Simulation summary

HSE gives Ba8AuSb5 (I-4) a calculated minimum direct band gap of 1.29 eV. r2SCAN+rVV10 predicts that Cu2GaAlSe4 (I-4) has a formation energy of -0.6 eV atom⁻¹. r²SCAN gives the (11-20) TmZr5 surface (P-62m) a specific surface energy of 1.8 J m-2. r²SCAN gives BiIn3Te2 (I4/mmm) a V/N of 30 Å3/atom. r²SCAN predicts that the (120) Hf2N surface (Pnnm) has a specific surface energy of 2.0 J m-2. r2SCAN+rVV10 gives the (101) BaCuSeF surface (P4/nmm) a specific surface energy of 0.6 J m-2. r2SCAN+rVV10 predicts that CdSnBiSb (R3m) has a bulk elastic modulus of 40 GPa. HSE gives spinel ZnGa2O4 (Fd-3m) a HSE06 Fermi surface complexity factor for electrons of 1, an effective mass m* of electrons along the axis of smallest mass from the HSE06 hybrid functional of 0.28 m_0, a HSE06 conduction-band effective mass in the heavy-mass direction of 0.28 m_0, an assured HSE06 conduction-band complexity factor of 1, an assured HSE06 electron DOS effective mass of 0.28 m_0 and a min[E_CB2(k) − E_CB1(k)] for k near the CBM (HSE06, up to 5 eV) of 3.58 eV. the study of adsorption in HSE06 (starting from r2SCAN's structures) predicts that the (010) surface of La2Ti2O7 (Cmc21) has an adsorption energy E_ads of OH calculated with the HSE06 hybrid functional of 2.32 eV. r2SCAN+U predicts that a neutral O vacancy in Cu9Co3B8O24 (P1) (O-rich) has a formation enthalpy of 2.9 eV. HSE06+D3 gives PrSc15In16S48 (P1) a V/N of 23 Å3/atom. GGA-PBEsol predicts that TaN (P-62m) has a formation energy of -1.3 eV atom⁻¹. In experiments on TaN (phase not stated), the formation enthalpy is -58.2 kcal/mol, or -1.26 eV/atom (298 K). the study of a defect in HSE06 (with r2SCAN+rVV10's lattice and size correction) gives antimony incorporated on the germanium sublattice in GeSeS (P21/c) a defect acceptor ionization energy E_A − E_V calculated with HSE06 of 1.85 eV, a deepest defect transition level measured from the nearer of the VBM and CBM (HSE06) of 1.36 eV and a HSE06 dopant donor ionization energy E_C − E_D of 1.36 eV. r2SCAN, over all directions predicts that In4Sb2Se9 (P21/m) has a conduction-band effective mass of 0.32 m_0. r²SCAN gives the (001) SrMn2P2 surface (I4/mmm) a specific surface energy of 0.7 J m-2. r2SCAN+rVV10 predicts that In4SnTe7 (Pmn21) has a formation energy of -0.4 eV atom⁻¹. HSE predicts that Ga7WSi8O28 (P1) has a calculated E_gap of 1.9 eV. DFT-LDA predicts that ScHf5N4 (C2/m) has a V/N of 13 Å3/atom. G0W0 with spin-orbit coupling gives BiNbO4 (Cmc21) a calculated E_gap of 3.6 eV. Measurements on BiNbO4 (phase not stated) find a band gap of 2.6 eV. RPBE predicts that the (11-21) surface of ErIrPb (P-62m) has a H adsorption energy (RPBE) of -0.539 eV, a ΔE_CO* (RPBE) of -1.82 eV and a H adsorption energy minus CO adsorption energy (RPBE) of 1.28 eV. r²SCAN predicts that the (120) SmScO3 surface (Pnma) has a specific surface energy of 1.6 J m-2. r2SCAN+rVV10, without spin-orbit coupling, at 300 K gives CsLaZnS3 (Cmcm) an electron density-of-states effective mass of 1.56 m_0 and a density of states effective mass of holes m_dh of 5.42 m_0. r²SCAN gives the (111) MgAuIn surface (F-43m) a specific surface energy of 0.8 J m-2. r2SCAN, against HSE06's band edges gives interstitial N in Cu2CdSiSe4 (Pmn21) a donor level below the CBM of 1.18 eV, an acceptor level above the VBM of 0.95 eV and a distance of the deepest charge transition level from the closer band edge of 0.62 eV. r²SCAN predicts that Sr5CaAl2O8F2 (Fmm2) has a V/N of 14 Å3/atom. HSE predicts that Bi4GeSe7 (P-3m1) has a calculated minimum direct band gap of 0.86 eV and a calculated energy gap including spin-orbit interaction of 0.22 eV. r²SCAN gives TaPd4Au4 (I4/mmm) a modulus of rigidity of 53 GPa and a Young's modulus E of 144 GPa. the study of a defect (r2SCAN, against HSE06's band edges) gives the sodium interstitial in 3R-CuAlO2 a formation energy of the defect with the Fermi level at mid-gap, under growth conditions that favour it of 3.74 eV and a formation energy of the interstitial with the Fermi level at midgap, referenced to the pure element of 1.64 eV. r2SCAN+rVV10, against HSE06's band edges predicts that Cr on Sn's site in MgZnSn2As4 (I-4) has an acceptor level above the VBM of 0.60 eV, a distance of the deepest charge transition level from the closer band edge of 0.38 eV, a defect emission peak energy of 0.44 eV and a classical energy barrier to non-radiative capture at the defect of 0.30 eV. RPBE predicts that the (10-10) Nb4SiC3 MAX phase surface has a H adsorption energy (RPBE) of -0.29 eV. r2SCAN+rVV10 predicts that Rb2Se3 (Cmc21) has a bulk elastic modulus of 18 GPa. r²SCAN predicts that AgZn2BO4 (I-42m) has a magnetization M of 0.0 μB per atom.